1. (001)Si/SiO2 structure, P on Si's site with added H (charge 0; 3.2 Å into the Si from the interface; nearest its centre are H at 1.1 Å, P at 1.1 Å and Si at 2.4 Å) in a stack: PBEsol on HSE06 geometries (remark: atoms' shifts narrowly missed their lab check; one small model of the interface) initial-state contribution to the defect-induced Si 2p binding-energy shift ΔEB of an individual atom 3.5 Å from the defect center (algebraically 3rd highest of 3 distinct shifts at that distance) -0.01 eV, change in Si 2p binding energy on introducing the defect (initial-state model, single-atom value, 2nd highest among 3 kinds of site 3.5 Å from the defect centre) 0.06 eV, defect-induced initial-state Si 2p binding-energy shift for one atom 3.5 Å from the defect center (highest value among 3 site types at that distance) 0.15 eV, initial-state Si 2p binding energy shift due to the defect, for a single atom 3.7 Å from the defect centre -0.07 eV, initial-state O 1s binding energy shift due to the defect, for a single atom 3.8 Å from the defect centre 0.04 eV, initial-state Si 2p binding energy shift due to the defect, for a single atom 3.9 Å from the defect centre 0.02 eV